Computed values

Q: What does HSE give for a (100)-oriented surface of AgCu9 [C2/m] (16.2 Å thick)?
A: The E_vac − EF is 4.09 eV.

Q: What does DFT-LDA give for a (100)-oriented surface of iridium oxide [P42/mnm] (9.0 Å thick)?
A: The electronic DOS in a window of about ±0.2 eV centered on the Fermi energy is 0.714 states/eV per atom.

Q: What does r2SCAN+rVV10+SOC give for nickel disilicide [Fm-3m]?
A: The electronic DOS in a window of about ±0.4 eV centered on the Fermi energy is 0.282 states/eV per atom.

Q: What does r2SCAN+SOC give for SrAu2AgZn2 [P-3m1] (remark: doubtful: it includes the strain energy of another functional's geometry)?
A: The formation energy is -0.46 eV/atom.

Task: estimate the PET-OMat-S (machine-learned potential) result for a neutral Sn vacancy defect in MgIn2SnO6 [R3] (40-atom host supercell, chemical potentials taken from the elemental phases).
Answer: E_f 10.42 eV

Task: estimate the HISS result for the (11-20) surface of CdHg3S2Te2 [R3m] (10.9 Å film).
Answer: ionisation energy 5.97 eV

Q: What does DFT-LDA give for TaCu3 [P4/mmm]?
A: The electronic DOS in a window of about ±0.4 eV centered on the Fermi energy is 0.605 states/eV per atom.

Q: What does MACE-MPA-0 (machine-learned potential) give for a neutral In vacancy (site 2 of 4) in In4NAs3 [P21] (32-atom cell, from the pure elements)?
A: The E_f is 1.22 eV.

Task: estimate the PBEsol+DMFT result for Ir2NiCu2Al5 [Amm2].
Answer: maximum PM-phase persistent d-shell moment 0.034 Bohr magnetons and largest equal-time local magnetic moment of any d shell 0.932 Bohr magnetons

Q: What does HSE give for a (110)-oriented surface of V2MoAu [P4/mmm] (8.8 Å thick) (remark: doubtful: it includes the strain energy of another functional's geometry)?
A: The surface energy per unit area is 2.08 J m⁻².

Q: What does GGA-PBEsol give for BaAsF [C2/m]?
A: The theoretical VBM–CBM gap is 0.00 eV.

Task: estimate the GGA-PBEsol result for a (100)-oriented surface of NbRhNi [Amm2] (5.8 Å thick).
Answer: E_vac − EF 4.45 eV

Task: estimate the TPSS result for neutral antisite Zn on the Hg sublattice in ordered Cd0.5Hg0.25Zn0.25S [P-4m2] (32-atom host supercell, chemical potentials taken from the elemental phases) (remark: doubtful: it includes the strain energy of another functional's geometry).
Answer: E_f -1.44 eV

Q: What does r²SCAN give for ordered ZrSe0.5S0.5 [Imma]?
A: The electronic DOS in a window of about ±0.4 eV centered on the Fermi energy is 0.586 states/eV per atom.

Q: What does MACE-MPA-0 (machine-learned potential) give for Al3PAs2 [P63mc]?
A: The bulk modulus B is 86 GPa.

Q: What does r2SCAN+D3(BJ)-ATM give for a (110)-oriented surface of Hf4PdCu [P4/mmm] (6.7 Å thick)?
A: The electronic DOS in a window of about ±0.2 eV centered on the Fermi energy is 0.913 states/eV per atom.